compound & case & method & remark & result \\
\hline
bare TiO$_{2}$(110) in the rutile structure & ordered monolayer of the thiol C2H6S (R-SH → RS* + H*, R = ethyl, H* on a surface anion), 3.49 molecules per nm², 2 per cell & rev-vdW-DF2 & sensitive to the slab's thickness; protons moved, so the layer isn't quite the equation's product & mean number of bonds to the surface 1 per molecule; mean bond length from the molecule's S to the surface's Ti 2.59 Å \\
clean hexagonal La$_{2}$O$_{3}$(0001) slab & ordered monolayer of the thiol C6H6S (R-SH → RS* + H*, R = phenyl, H* on a surface anion), 3.74 molecules per nm², 2 per cell & rev-vdW-DF2 & includes a rearrangement of the surface & mean number of bonds to the surface 3 per molecule; mean bond length from the molecule's S to the surface's La 3.09 Å \\
adsorbate-free Ru(0001) surface & ordered monolayer of the sulfonic acid C6H6O3S (R-SO3H → RSO3* + ½ H2, R = phenyl), 3.17 molecules per nm², 1 per cell & rev-vdW-DF2 & - & mean number of bonds to the surface 3 per molecule; mean bond length from the molecule's O to the surface's Ru 2.21 Å \\
bare (100) surface of TiN & ordered monolayer of the thiol C6HF5S (R-SH → RS* + ½ H2, R = pentafluorophenyl), 3.2 molecules per nm², 2 per cell & rev-vdW-DF2 & - & mean number of bonds to the surface 2.5 per molecule; mean bond length from the molecule's F to the surface's Ti 2.56 Å; mean bond length from the molecule's S to the surface's Ti 2.58 Å \\
adsorbate-free Mo(110) surface & ordered monolayer of the carboxylic acid C13H10O2 (R-COOH → RCOO* + ½ H2, R = biphenyl-4-yl), 3.58 molecules per nm², 1 per cell & rev-vdW-DF2 & a carboxylate has bent over, and binds through its carbon too & mean number of bonds to the surface 8 per molecule \\
adsorbate-free Ir(111) surface & ordered monolayer of the phosphonic acid C2H7O3P (R-PO(OH)2 → RPO3H* + ½ H2, R = ethyl), 4.49 molecules per nm², 2 per cell & rev-vdW-DF2 & - & mean number of bonds to the surface 2 per molecule; mean bond length from the molecule's O to the surface's Ir 2.16 Å \\
adsorbate-free Ni(111) surface & ordered monolayer of the thiol C6H6S (R-SH → RS* + ½ H2, R = phenyl), 3.85 molecules per nm², 2 per cell & rev-vdW-DF2 & a ring has leant over, and binds through its carbons & mean number of bonds to the surface 5.5 per molecule; mean bond length from the molecule's C to the surface's Ni 2.20 Å; mean bond length from the molecule's S to the surface's Ni 2.27 Å \\
bare (10$\bar{1}$0) surface of AlN & ordered monolayer of the phosphonic acid C6H7O3P (R-PO(OH)2 → RPO3H* + H*, R = phenyl, H* on a surface anion), 3.24 molecules per nm², 1 per cell & rev-vdW-DF2 & protons moved, so the layer isn't quite the equation's product & mean number of bonds to the surface 2 per molecule; mean bond length from the molecule's O to the surface's Al 1.76 Å \\